Computed values

AM05 predicts that MgTi<sub>3</sub>Fe<sub>4</sub> (R-3m) has a density of states N(E) averaged over approximately E<sub>F</sub> ± 0.2 eV of 0.951 states/eV per atom, a spin polarisation of the electronic states near the Fermi level of -68.34 % and a largest single-site spin moment (m<sub>max</sub>) of 0.885 μB.